r2SCAN+D3(BJ) gives SrLa₂S₂F₄ (I4/mmm, No. 139) a volume per atom of 17.9 A^3/atom. PET-OMat-S (machine-learned potential) predicts that PtAl (P4/nmm, No. 129) has a volume per atom of 15.2 A^3/atom. rev-vdW-DF2 gives Nb₄W (I4/m, No. 87) a volume per atom of 17.4 A^3/atom. HISS gives ordered Sn₀.₃₇₅Ge₀.₂₅Si₀.₃₇₅ (P3m1, No. 156) (at 2 GPa) a volume per atom of 24.8 A^3/atom. GGA-PBEsol gives ordered Hg₀.₇₅Cd₀.₂₅Te (P4̄3m, No. 215) a volume per atom of 34.4 A^3/atom. GGA-PBEsol gives Pd₄AuSn (C2, No. 5) a volume per atom of 15.7 A^3/atom. GGA-PBEsol predicts that Zr₄CN (Cmmm, No. 65) (-1% biaxial strain in the (010) plane) has a volume per atom of 16.0 A^3/atom. DFT-LDA predicts that MgY₂F₈ (C2/m, No. 12) has a volume per atom of 12.3 A^3/atom.